Task: estimate the DFT (PBEsol) result for o-Hf$_{0.5}$Zr$_{0.5}$O$_{2}$ (Pca2₁, polar) ((001) film at -2% biaxial strain, one quasi-random Hf16Zr16O64 cell, uniform polarization reversal with the polar and spacer layers swapping roles) (remark: the same calculation in r2SCAN+rVV10 missed its lab check; real films switch at far lower fields).
Answer: intrinsic coercive field from the maximum slope of the switching path, forward 15.6 MV/cm and homogeneous-switching coercive field from the path's steepest slope, backward 15.5 MV/cm

Task: estimate the DFT-LDA result for polar orthorhombic (Pca21) HfO$_{2}$ with Ca on 3.12% of the cation sites and compensating vacancies on 1.56% of the O sites ((001) film at -2% biaxial strain, one quasi-random Hf31CaO63 cell, uniform polarization reversal through the tetragonal structure) (remark: the same calculation in r2SCAN+rVV10 missed its lab check; real films switch at far lower fields).
Answer: intrinsic coercive field from the maximum slope of the switching path, forward 13.7 MV/cm and homogeneous-switching coercive field from the path's steepest slope, backward 11.7 MV/cm

Q: What does DFT (PBEsol) give for polar orthorhombic (Pca21) Hf0.5Zr0.5O2 with Mg on 3.12% of the cation sites and compensating vacancies on 1.56% of the O sites ((111) film at +3% biaxial strain, one quasi-random Zr16Hf15MgO63 cell, uniform polarization reversal with the polar and spacer layers swapping roles) (remark: the same calculation in r2SCAN+rVV10 missed its lab check; another path to the same state is lower; real films switch at far lower fields)?
A: The intrinsic coercive field from the maximum slope of the switching path, forward is 11.5 MV/cm and the homogeneous-switching coercive field from the path's steepest slope, backward is 10.1 MV/cm.

Q: What does r2SCAN meta-GGA give for GaN (wurtzite), Zn content 16.7% and Nb content 8.33% of cation sites (stress-free, one quasi-random Ga36Zn8Nb4N48 cell, uniform polarization reversal through the layered hexagonal structure) (remark: the same calculation in r2SCAN+rVV10 missed its lab check; real films switch at far lower fields)?
A: The intrinsic coercive field from the maximum slope of the switching path, forward is 32.9 MV/cm and the homogeneous-switching coercive field from the path's steepest slope, backward is 32.1 MV/cm.

Task: estimate the DFT-LDA result for polar orthorhombic (Pca21) ZrO$_{2}$ with Co on 6.25% of the cation sites and compensating vacancies on 3.12% of the O sites (stress-free, one quasi-random Zr30Co2O62 cell, uniform polarization reversal through the tetragonal structure) (remark: the same calculation in r2SCAN+rVV10 missed its lab check; probably an upper bound; real films switch at far lower fields).
Answer: intrinsic coercive field from the maximum slope of the switching path, forward 6.5 MV/cm and homogeneous-switching coercive field from the path's steepest slope, backward 6.0 MV/cm

Q: What does DFT-LDA give for o-HfO$_{2}$ (Pca2₁, polar) ((011) film at +2% biaxial strain, uniform polarization reversal with oxygen crossing the cation planes, through Pbcm) (remark: the same calculation in r2SCAN+rVV10 missed its lab check; real films switch at far lower fields)?
A: The intrinsic coercive field from the maximum slope of the switching path, forward is 17.6 MV/cm and the homogeneous-switching coercive field from the path's steepest slope, backward is 17.5 MV/cm.

Task: estimate the r2SCAN meta-GGA result for polar orthorhombic (Pca21) ZrO$_{2}$ with Gd on 6.25% of the cation sites and compensating vacancies on 1.56% of the O sites ((001) film at -2% biaxial strain, one quasi-random Zr30Gd2O63 cell, uniform polarization reversal through the tetragonal structure) (remark: the same calculation in r2SCAN+rVV10 missed its lab check; real films switch at far lower fields).
Answer: intrinsic coercive field from the maximum slope of the switching path, forward 7.5 MV/cm and homogeneous-switching coercive field from the path's steepest slope, backward 5.8 MV/cm

Q: What does r²SCAN+rVV10 give for polar orthorhombic (Pca21) Hf$_{0.5}$Zr$_{0.5}$O$_{2}$ with Al on 6.25% of the cation sites and compensating vacancies on 1.56% of the O sites ((001) film at +2% biaxial strain, one quasi-random Hf15Zr15Al2O63 cell, uniform polarization reversal with oxygen crossing the cation planes, through Pbcm) (remark: this method missed its lab check; real films switch at far lower fields)?
A: The intrinsic coercive field from the maximum slope of the switching path, forward is 18.2 MV/cm and the homogeneous-switching coercive field from the path's steepest slope, backward is 15.7 MV/cm.